Computed values

| crystal | symmetry | case | theory | remark | result |
|---|---|---|---|---|---|
| tetragonal CoSn2(110) contact on monoclinic ZnSiO3(100) | - | - | r²SCAN+rVV10 with HSE06 band edges | this method failed a lab check: a barrier's change between two metals on one substrate | electron barrier height 2.01 eV; hole barrier height 3.54 eV |
| ZrSe2/HfS2 bilayer | - | - | r²SCAN+rVV10 with HSE06 band edges | this method failed a lab check: barrier for holes | valence band offset E_v(bottom layer) − E_v(top layer) -0.873 eV |
| tetragonal Ti5Se4(100)/trirutile MgSb2O6(101) interface | - | - | r²SCAN+rVV10 | - | minimum distance across the interface d_min 1.69 Å; interfacial dipole -2.62 eV |
| HfGa10La10Sr2SiO36 | P3 | - | DFT-r2SCAN | - | calculated energy band gap 4.44 eV |
| cubic InSb(110)/rock-salt NaH(100) stack | - | - | r²SCAN+rVV10 with HSE06 band edges | - | valence band offset E_v(film) − E_v(substrate) 2.10 eV; conduction band offset E_c(film) − E_c(substrate) -2.71 eV |
| cubic KMgF3(100)/rhombohedral LaAlO3(01-12) interface | - | - | r²SCAN+rVV10 | - | minimum distance across the interface d_min 1.92 Å |
| orthorhombic Cu2GeTe3(121)/hexagonal Na3Sb(10-10) interface | - | - | r²SCAN+rVV10 | this method failed a lab check: work of separation | work of separation 0.783 J/m^2 |
| bcc W(100)/cubic SrSe(100) interface | - | - | r²SCAN+rVV10 | - | minimum distance across the interface d_min 2.81 Å; interfacial dipole 2.34 eV |
| fluorite-type NiSi2(110)/tetragonal InPS4(100) interface | - | - | r²SCAN+rVV10 | - | minimum distance across the interface d_min 2.22 Å; interfacial dipole -0.501 eV |
| trigonal SnSe2(0001)/rhombohedral CrCl3(0001) interface | - | - | r²SCAN+rVV10 | - | work of separation 0.200 J/m^2; minimum distance across the interface d_min 3.50 Å; interfacial dipole -0.00438 eV |
| P42/mnm SnO2(100) on I41/amd ScVO4(110), fit 2 | - | - | r²SCAN+rVV10 with HSE06 band edges | - | valence band offset E_v(film) − E_v(substrate) 0.143 eV; conduction band offset E_c(film) − E_c(substrate) -1.14 eV |
| Imma Zn2SnO4(001) [spinel (100)] on P63mc InN(11-20) | - | - | r²SCAN+rVV10 with HSE06 band edges | - | valence band offset E_v(film) − E_v(substrate) -0.497 eV; conduction band offset E_c(film) − E_c(substrate) 1.63 eV |
| trigonal HfS2(0001)/rhombohedral La4Ti3O12(0001) stack | - | - | r²SCAN+rVV10 with HSE06 band edges | - | valence band offset E_v(film) − E_v(substrate) -0.396 eV; conduction band offset E_c(film) − E_c(substrate) -3.05 eV |
| rock-salt MgO(100)/cubic CuCl(110) interface | - | - | r²SCAN+rVV10 | - | work of separation 0.247 J/m^2; minimum distance across the interface d_min 2.86 Å; interfacial dipole 0.0443 eV |
| Pd3P | Pnma | (010) surface | DFT-r2SCAN | - | work function 4.46 eV |
| PbAu3Ca4 | P4/mmm | - | DFT-PBEsol | - | D_calc 8.22 g/cm³; signed distance to the hull of all other phases (positive above) 15 meV/atom; N(E_F) 0.56 per eV per atom |